| compound | case | method | remark | result |
|---|---|---|---|---|
| Si (Fd-3m) doped with 1.56 at.% substitutional B (7.7×10²⁰ cm⁻³) | periodic charge-neutral doping, pristine r2SCAN lattice constants, SOC not included | LAK on r2SCAN geometries | not checked against measurements | band velocity at E_F normalised to the undoped value after correction for band folding by the dopant array 0.99; spectral weight of the band crossing E_F after unfolding 99 %; proportion of the band's wavefunction weight on B sites at E = E_F 2.2 %; Fermi-surface band character from the original atom on the dopant site, before substitution 1.6 % |
| a-In–Ga–Zn–O with cation ratio In:Ga:Zn = 1:1:4 | In atom (bonded to 5 O; 3.24 Å from the defect) at an O vacancy holding two H (charge +2; as one H on metal and a hydroxyl; the missing O was bonded to 2 Ga and 1 Zn; nearest metals Ga at 1.8 Å, Zn at 1.9 Å, Ga at 2.0 Å, Ga at 3.2 Å and Ga at 3.4 Å) | LAK on r2SCAN geometries | such values missed their lab check, which had only other elements; a learned potential made the glass | ¹¹⁵In quadrupolar coupling constant C_Q -104 MHz |